First-principles data

When the reaction O-H* + O-B(OEt)2* → (O)2B(OEt)* + EtOH (later ligand exchange; following O-H* + B(OEt)3 → O-B(OEt)2* + EtOH; the grafted B is bonded to one O of the surface) on amorphous SiO2 with 4.1 OH per nm² (1.45 nm² cell) is calculated with transition-state theory on r²SCAN+rVV10 (remark: this method missed its lab check on barriers; one patch of a glass that a learned potential made; the products lie above the transition state), the decimal log of the per-second rate constant for surmounting the reaction barrier at 100 °C is 0.8, the decimal log of the per-second rate constant for surmounting the reaction barrier at 200 °C is 3.0, the decimal log of the per-second rate constant for surmounting the reaction barrier at 300 °C is 4.4 and the decimal log of the per-second rate constant for surmounting the reaction barrier at 400 °C is 5.4.